Simulation summary

Calculations on orthorhombic intermetallic La3Ga4 in Immm, no. 71 with DFT (r2SCAN) yield a 11 component of the elastic stiffness tensor in Voigt notation of 126 GPa, a 12 component of the elastic stiffness tensor in Voigt notation of 29.4 GPa, a 13 component of the elastic stiffness tensor in Voigt notation of 26.9 GPa, a 22 component of the elastic stiffness tensor in Voigt notation of 92.8 GPa, a 23 component of the elastic stiffness tensor in Voigt notation of 31.6 GPa and a 33 component of the elastic stiffness tensor in Voigt notation of 112 GPa.